Simulation summary

an isolated pair of neutral Ti and Ni atoms, lowest electronic state found, classical scattering by the repulsive part of the potential, by centre-of-mass energy by scalar-relativistic MP2 (remark: not checked against measurements; far from CCSD(T), as second order isn't enough) -> diffusion cross section at 100 eV 2.97 Å², diffusion cross section at 300 eV 1.85 Å², diffusion cross section at 1000 eV 1.01 Å², diffusion cross section at 3000 eV 0.520 Å²